Simulation summary

Crystal & Case & Method & Remark & Core-level Hf 4f7/2 binding energy (from the vacuum level of the adsorbate-free surface, calibrated to one measured line) [eV] \\
\hline
bare (001) surface of monoclinic HfO2 & surface Hf atom (bonded to 5 O, and to Cl of the adsorbate; 0.9 Å below the adsorbate-free surface's top heavy atom; Hf-O 1.97 to 2.45 Å, Hf-adsorbate Cl 2.76 Å; one of 2 alike) beside reacted Si2Cl6 (split into Cl4Si2 (on O) and 2 × Cl (on Hf)), 0.95 nm⁻² coverage & HSE06 ΔSCF on r2SCAN+rVV10 geometries & its lab check passed, but had no case like this; the surface is metastable, as it has a lower form; its calibration, in a metal, may not carry over; other products may be lower; less sure for a transition metal in a compound & 21.80 \\